1. DyBiSbAsSe6 in P21/m, gap: HSE06, wavelength: 365, period: 100, width: 30, height: 120: Meep, on r²SCAN with the gap of HSE06 WGP ER (λ = 365 nm) 43.9 dB, WGP transmission T (λ = 365 nm) 65 %
2. BaMgBe4 in P6/mmm, NSP calculation: DFT-r2SCAN formation enthalpy 0.30 eV per atom